Computed values

## CuInHfTe3 [Pnma]
r2SCAN+rVV10 results
field gradient Vzz (Cu): 2.24 ×10²¹ V/m²
field gradient's asymmetry (Cu): 0.07
quadrupole coupling size (Cu): 11.9 MHz
highest NQR line (Cu): 5.97 MHz
field gradient Vzz (In): 3.70 ×10²¹ V/m²
field gradient's asymmetry (In): 0.32

## monoclinic KCo(HCO2)3 [C2/c]
r2SCAN+U results
field gradient Vzz (K): 2.83 ×10²¹ V/m²
field gradient's asymmetry (K): 0.05
quadrupole coupling size (K): 4.13 MHz
highest NQR line (K): 2.07 MHz
field gradient Vzz (Co): 10.1 ×10²¹ V/m²
field gradient's asymmetry (Co): 0.14

## orthorhombic Ca2GeO4 [Fddd]
DFT-r2SCAN results
field gradient Vzz (Ca): -4.82 ×10²¹ V/m²
field gradient's asymmetry (Ca): 0.46
quadrupole coupling size (Ca): 4.76 MHz
highest NQR line (Ca): 0.997 MHz
field gradient Vzz (Ge): 5.72 ×10²¹ V/m²
field gradient's asymmetry (Ge): 0.68

## AuZn2Sn [Cm]
DFT-r2SCAN results
field gradient Vzz (Sn): 11.5 ×10²¹ V/m²
field gradient's asymmetry (Sn): 0.89

## rhombohedral ordered Rb0.375K0.625Br [R-3m]
r2SCAN+rVV10 results
field gradient Vzz (Rb): -0.63 ×10²¹ V/m²
field gradient's asymmetry (Rb): 0.98
quadrupole coupling size (Rb): 2.05 MHz
highest NQR line (Rb): 1.18 MHz

## trigonal rhodium ruthenium niobium oxide RhRuNbO6 [P-31c]
DFT-r2SCAN results
field gradient Vzz (Rh): -2.97 ×10²¹ V/m²
field gradient's asymmetry (Rh): 0.00
field gradient Vzz (Ru): 6.70 ×10²¹ V/m²
field gradient's asymmetry (Ru): 0.00
quadrupole coupling size (Ru): 74.5 MHz
highest NQR line (Ru): 22.4 MHz

## rhombohedral thallium holmium selenide TlHoSe2 [R-3m]
r2SCAN+rVV10 results
field gradient Vzz (Tl): -6.48 ×10²¹ V/m²
field gradient's asymmetry (Tl): 0.00
field gradient Vzz (Se): 2.65 ×10²¹ V/m²
field gradient's asymmetry (Se): 0.00

## orthorhombic tantalum gallium carbide Ta4GaC2 [Cmcm]
DFT-r2SCAN results
field gradient Vzz (Ga): 1.45 ×10²¹ V/m²
field gradient's asymmetry (Ga): 0.22
quadrupole coupling size (Ga): 6.00 MHz
highest NQR line (Ga): 3.02 MHz
field gradient Vzz (C): -0.85 ×10²¹ V/m²
field gradient's asymmetry (C): 0.27

## VP2 [C2/m]
DFT-r2SCAN results
field gradient Vzz (V): 2.89 ×10²¹ V/m²
field gradient's asymmetry (V): 0.72
quadrupole coupling size (V): 3.63 MHz
highest NQR line (V): 0.735 MHz

## trigonal gallium tin tantalum oxide GaSnTaO6 [P-31c]
DFT-r2SCAN results
field gradient Vzz (Ga): 0.85 ×10²¹ V/m²
field gradient's asymmetry (Ga): 0.00
quadrupole coupling size (Ga): 3.51 MHz
highest NQR line (Ga): 1.75 MHz
field gradient Vzz (Sn): -0.44 ×10²¹ V/m²
field gradient's asymmetry (Sn): 0.00

## orthorhombic rhodium palladium phosphide RhPdP [Pnma]
DFT-r2SCAN results
field gradient Vzz (Rh): -0.94 ×10²¹ V/m²
field gradient's asymmetry (Rh): 0.85
field gradient Vzz (P): -3.13 ×10²¹ V/m²
field gradient's asymmetry (P): 0.26

## Y2Ni9Al [Cmmm]
DFT-r2SCAN results
field gradient Vzz (Y): 7.37 ×10²¹ V/m²
field gradient's asymmetry (Y): 0.08
field gradient Vzz (Al): 3.07 ×10²¹ V/m²
field gradient's asymmetry (Al): 0.69
quadrupole coupling size (Al): 10.9 MHz
highest NQR line (Al): 3.03 MHz

## orthorhombic intermetallic ScMgZr6 [Amm2]
DFT-r2SCAN results
field gradient Vzz (Sc): 2.52 ×10²¹ V/m²
field gradient's asymmetry (Sc): 0.49
quadrupole coupling size (Sc): 13.4 MHz
highest NQR line (Sc): 2.81 MHz
field gradient Vzz (Mg): 0.87 ×10²¹ V/m²
field gradient's asymmetry (Mg): 0.24

## NaPuCl6 [Fm-3m]
r2SCAN+U results
field gradient Vzz (Na): 0.00 ×10²¹ V/m²
field gradient Vzz (Cl): 11.0 ×10²¹ V/m²
field gradient's asymmetry (Cl): 0.00
quadrupole coupling size (Cl): 21.7 MHz
highest NQR line (Cl): 10.8 MHz

## orthorhombic intermetallic EuCu2 [Imma]
DFT-r2SCAN results
field gradient Vzz (Eu): -2.84 ×10²¹ V/m²
field gradient's asymmetry (Eu): 0.19
quadrupole coupling size (Eu): 62.0 MHz
highest NQR line (Eu): 18.5 MHz
field gradient Vzz (Cu): 2.77 ×10²¹ V/m²
field gradient's asymmetry (Cu): 0.32

## rhombohedral radium mercury oxide RaHgO2 [R-3m]
r2SCAN+rVV10 results
field gradient Vzz (Ra): 23.2 ×10²¹ V/m²
field gradient's asymmetry (Ra): 0.00
field gradient Vzz (O): 13.5 ×10²¹ V/m²
field gradient's asymmetry (O): 0.00
quadrupole coupling size (O): 8.35 MHz
highest NQR line (O): 2.51 MHz

## Zr2Co5GaB2 [P4/mbm]
DFT-r2SCAN results
field gradient Vzz (Zr): -7.52 ×10²¹ V/m²
field gradient's asymmetry (Zr): 0.53
quadrupole coupling size (Zr): 32.0 MHz
highest NQR line (Zr): 9.15 MHz
field gradient Vzz (Ga): 4.44 ×10²¹ V/m²
field gradient's asymmetry (Ga): 0.00

## monoclinic yttrium bismuth telluride Y6Bi5Te [C2/m]
r2SCAN+rVV10 results
field gradient Vzz (Te): -0.34 ×10²¹ V/m²
field gradient's asymmetry (Te): 0.82

## orthorhombic intermetallic CaMg6Ag6 [Immm]
DFT-r2SCAN results
field gradient Vzz (Ca): -0.32 ×10²¹ V/m²
field gradient's asymmetry (Ca): 0.93
quadrupole coupling size (Ca): 0.315 MHz
highest NQR line (Ca): 0.061 MHz

## monoclinic intermetallic Sr3Pd3Cu [C2/m]
DFT-r2SCAN results
field gradient Vzz (Cu): 1.65 ×10²¹ V/m²
field gradient's asymmetry (Cu): 0.29
quadrupole coupling size (Cu): 8.78 MHz
highest NQR line (Cu): 4.45 MHz

## monoclinic NaSbF4 [P2_1/c]
r2SCAN+rVV10 results
field gradient Vzz (Na): -0.54 ×10²¹ V/m²
field gradient's asymmetry (Na): 0.30
quadrupole coupling size (Na): 1.35 MHz
highest NQR line (Na): 0.684 MHz
field gradient Vzz (Sb): -33.2 ×10²¹ V/m²
field gradient's asymmetry (Sb): 0.33

## orthorhombic intermetallic TaCuGaAl [Pmmm]
DFT-r2SCAN results
field gradient Vzz (Ta): 5.53 ×10²¹ V/m²
field gradient's asymmetry (Ta): 0.62
quadrupole coupling size (Ta): 424 MHz
highest NQR line (Ta): 87.1 MHz
field gradient Vzz (Cu): 4.29 ×10²¹ V/m²
field gradient's asymmetry (Cu): 0.33

## cubic Ti3PS3 [I4_132]
DFT-r2SCAN results
field gradient Vzz (S): 3.20 ×10²¹ V/m²
field gradient's asymmetry (S): 0.28
quadrupole coupling size (S): 5.37 MHz
highest NQR line (S): 2.72 MHz

## Ca9O2F14 [P-3]
DFT-r2SCAN results
field gradient Vzz (O): 0.49 ×10²¹ V/m²
field gradient's asymmetry (O): 0.00
quadrupole coupling size (O): 0.306 MHz
highest NQR line (O): 0.092 MHz

## BaLaCuSe3 [Pnma]
r2SCAN+rVV10 results
field gradient Vzz (Ba): 2.15 ×10²¹ V/m²
field gradient's asymmetry (Ba): 0.83
quadrupole coupling size (Ba): 12.3 MHz
highest NQR line (Ba): 6.81 MHz
field gradient Vzz (La): -3.28 ×10²¹ V/m²
field gradient's asymmetry (La): 0.75

## NaCa2GaCl6 [R3]
r2SCAN+rVV10 results
field gradient Vzz (Na): 0.23 ×10²¹ V/m²
field gradient's asymmetry (Na): 0.00
quadrupole coupling size (Na): 0.576 MHz
highest NQR line (Na): 0.288 MHz
field gradient Vzz (Ga): 1.27 ×10²¹ V/m²
field gradient's asymmetry (Ga): 0.00

## orthorhombic rubidium gadolinium copper sulfide RbGd2CuS4 [Cmcm]
DFT-r2SCAN results
field gradient Vzz (Rb): -1.99 ×10²¹ V/m²
field gradient's asymmetry (Rb): 0.00
quadrupole coupling size (Rb): 6.44 MHz
highest NQR line (Rb): 3.22 MHz
field gradient Vzz (Gd): 2.43 ×10²¹ V/m²
field gradient's asymmetry (Gd): 0.02

## orthorhombic intermetallic Y2Ir2In [Immm]
DFT-r2SCAN results
field gradient Vzz (Y): -6.52 ×10²¹ V/m²
field gradient's asymmetry (Y): 0.44
field gradient Vzz (In): 22.7 ×10²¹ V/m²
field gradient's asymmetry (In): 0.63
quadrupole coupling size (In): 423 MHz
highest NQR line (In): 68.2 MHz

## monoclinic ordered SrBr1.5Cl0.5 [C2/m]
r2SCAN+rVV10 results
field gradient Vzz (Cl): 0.59 ×10²¹ V/m²
field gradient's asymmetry (Cl): 0.89
quadrupole coupling size (Cl): 1.17 MHz
highest NQR line (Cl): 0.656 MHz

## RuCu4Zn5 [Pmmm]
DFT-r2SCAN results
field gradient Vzz (Ru): -1.95 ×10²¹ V/m²
field gradient's asymmetry (Ru): 0.55
quadrupole coupling size (Ru): 21.7 MHz
highest NQR line (Ru): 6.18 MHz

## triclinic KRhHF6 [P1]
DFT-r2SCAN results
field gradient Vzz (K): -1.28 ×10²¹ V/m²
field gradient's asymmetry (K): 0.09
quadrupole coupling size (K): 1.87 MHz
highest NQR line (K): 0.937 MHz
field gradient Vzz (Rh): -18.6 ×10²¹ V/m²
field gradient's asymmetry (Rh): 0.54

## orthorhombic lithium cadmium chloride Li3Cd2Cl7 [Cmc2_1]
DFT-r2SCAN results
field gradient Vzz (Cd): -3.76 ×10²¹ V/m²
field gradient's asymmetry (Cd): 0.89